Computed values

low-density non-crystalline InGaZnO4 (mass density 5.24 g/cm³), O atom (bonded to 2 In, 1 Ga and 1 Zn; to 1 In, 1 Ga and 2 Zn without the defect; 2.50 Å from the defect) at an O vacancy holding one H (charge +1; as H on metal; the missing O was bonded to 2 In and 1 Zn; nearest metals In at 2.0 Å, In at 2.1 Å, Zn at 2.2 Å, Zn at 3.1 Å and Ga at 3.2 Å) | r²SCAN (remark: not checked against measurements; a learned potential made the glass; without the cell's charged background, about 0.2 eV higher per unit of positive charge; with the core hole its sign may differ) | O 1s BE shift (initial state only) vs. mean O BE of the defect-free film 0.05 eV | initial-state O 1s core-level binding energy shift relative to the same atom in the defect-free structure 0.50 eV